Computed values

- bare Rh(111), surface Rh atom (bonded to 9 Rh, and to O of the adsorbate; 0.1 Å above the adsorbate-free surface's top heavy atom) beside intact adsorbed AlMe2(OiPr), coverage 1.01 per nm²: PBEsol ΔSCF on r²SCAN+rVV10 geometries (remark: its lab check passed, but had no case like this; partly dissociated, with a bond stretched by over 18%; at best metastable, as a reacted form is lower) Rh 3d5/2 core-level binding energy relative to EF (calibrated against one experimental peak) 307.15 eV, Rh 3d5/2 core-level shift with respect to the substrate line -0.07 eV